{"compound": "(101) surface of α-cristobalite SiO2 with 4.9 Q³ silanols/nm²", "system": "band of the Hf-N stretch of NH bonded to C and Hf (one mode per cell) at the reacting site after the step O-HfCl3* + MeNH2 → O-HfCl2(NHMe)* + HCl (earlier: HfCl4 binds at O-H and loses Cl as HCl), computational cell 1.6 nm² in area", "method": "rev-vdW-DF2", "remark": "the product may have lower forms", "bond length averaged over the stretching bonds [angstrom]": 2.062}
{"compound": "β-Si3N4(0001) with surface densities of 6.0 nm⁻² for NH2 and 6.0 nm⁻² for NH", "system": "band of the N-H stretch of hydrogen-bonded NH2 bonded to Hf and Si (the lower in wavenumber of 2 such; one mode per cell) at the reacting site after the step N-HfCl(NH2)2* + NH3 → N-Hf(NH2)3* + HCl (earlier: HfCl4 binds at N-H and loses Cl as HCl, then NH3 replaces the grafted group's Cl with NH2, releasing HCl (twice)), computational cell 1.5 nm² in area", "method": "PBEsol", "remark": "the product may have lower forms", "bond length averaged over the stretching bonds [angstrom]": 1.047}